formula	space group	experiment	theory	result
Ag(NH3)Br	P21/m, No. 11	-	r2SCAN+D4	ρ 4.17 g cm⁻³; energy relative to the most stable decomposition products 57 meV atom⁻¹
Li3NbO4 (lithium orthoniobate)	P63mc, No. 186	-	r2SCAN+rVV10	ρ 3.37 g cm⁻³; cohesive energy 5.50 eV/atom
SmLuO3	P63cm, No. 185	-	r2SCAN	ρ 8.24 g cm⁻³
ZrTiO4	P2/c	ZrTiO4 (orthorhombic, Pbcn): density = 5.15 g/cm³ (theoretical density from unit cell)	r2SCAN	ρ 5.30 g cm⁻³; energy relative to the most stable decomposition products 5 meV atom⁻¹; cohesive energy 7.15 eV/atom
Cs4MoO5	I4, No. 79	-	r2SCAN	ρ 5.04 g cm⁻³; energy relative to the most stable decomposition products 21 meV atom⁻¹; cohesive energy 4.22 eV/atom
Rb2Ag3P2	P-3m1, No. 164	-	r2SCAN	ρ 4.33 g cm⁻³; energy relative to the most stable decomposition products 64 meV atom⁻¹; cohesive energy 2.69 eV/atom
PbPtF8	P-1, No. 2	-	r2SCAN+rVV10	ρ 7.12 g cm⁻³; energy relative to the most stable decomposition products 5 meV atom⁻¹; cohesive energy 3.41 eV/atom
TaTe2	P63/mmc	TaTe2 (C2/m): density = 9.4 g/cm³	LDA	ρ 9.73 g cm⁻³; density of states at the Fermi level 0.78 per eV per atom
Rb3Zr4Se8	R3m, No. 160	-	r2SCAN+rVV10	ρ 4.98 g cm⁻³; energy relative to the most stable decomposition products 17 meV atom⁻¹; cohesive energy 4.80 eV/atom; density of states at the Fermi level 0.43 per eV per atom
Ag13OsO6	Fm-3c, No. 226	-	r2SCAN	ρ 9.75 g cm⁻³; energy relative to the most stable decomposition products -22 meV atom⁻¹; cohesive energy 3.45 eV/atom; density of states at the Fermi level 0.26 per eV per atom
YRh2Zn	P4/mmm, No. 123	-	r2SCAN	ρ 9.19 g cm⁻³; energy relative to the most stable decomposition products 14 meV atom⁻¹; cohesive energy 4.79 eV/atom; density of states at the Fermi level 0.38 per eV per atom
Ca6Ni2Si	P-3m1, No. 164	-	r2SCAN	ρ 2.24 g cm⁻³; energy relative to the most stable decomposition products -7 meV atom⁻¹; cohesive energy 3.19 eV/atom; density of states at the Fermi level 0.88 per eV per atom
ThSnSe	P4/nmm, No. 129	-	PBEsol	ρ 9.29 g cm⁻³; density of states at the Fermi level 0.33 per eV per atom
Rb2LiCoF6	P-3m1, No. 164	-	r2SCAN+U	ρ 4.01 g cm⁻³; energy relative to the most stable decomposition products 12 meV atom⁻¹
PbPoF6	Fm-3m, No. 225	-	r2SCAN+rVV10	ρ 4.60 g cm⁻³; cohesive energy 3.73 eV/atom
Ag2GeS3	Cmc21, No. 36	density = 4.828 g/cm³ (orthorhombic, calculated from lattice parameters, X-ray)	r2SCAN	ρ 4.76 g cm⁻³; energy relative to the most stable decomposition products 0 meV atom⁻¹; cohesive energy 3.38 eV/atom
SrMg3Ga	P4/nmm, No. 129	-	PBEsol	ρ 3.04 g cm⁻³; density of states at the Fermi level 0.35 per eV per atom
BaSi2O5 (barium disilicate)	Pnma, No. 62	density = 3.73 g/cm³	r2SCAN	ρ 3.76 g cm⁻³; energy relative to the most stable decomposition products -8 meV atom⁻¹; cohesive energy 6.37 eV/atom
K3SbS4 (potassium thioantimonate)	I-43m, No. 217	-	r2SCAN	ρ 2.62 g cm⁻³; energy relative to the most stable decomposition products 7 meV atom⁻¹; cohesive energy 3.18 eV/atom
K2PbF6	P31c	-	r2SCAN	ρ 4.39 g cm⁻³; energy relative to the most stable decomposition products 12 meV atom⁻¹; cohesive energy 3.70 eV/atom
In3Te4	R-3m, No. 166	-	r2SCAN+rVV10	ρ 6.55 g cm⁻³; energy relative to the most stable decomposition products 23 meV atom⁻¹; cohesive energy 2.97 eV/atom; density of states at the Fermi level 0.18 per eV per atom
Ag5O2	R-3m, No. 166	-	r2SCAN	ρ 7.03 g cm⁻³; energy relative to the most stable decomposition products 167 meV atom⁻¹; cohesive energy 2.83 eV/atom; density of states at the Fermi level 0.37 per eV per atom
YTeSeS	Cmcm, No. 63	-	r2SCAN+rVV10	ρ 5.61 g cm⁻³; cohesive energy 4.58 eV/atom; density of states at the Fermi level 0.153 per eV per atom
ThTl2	Imma, No. 74	-	r2SCAN	ρ 12.40 g cm⁻³; cohesive energy 3.49 eV/atom; density of states at the Fermi level 0.321 per eV per atom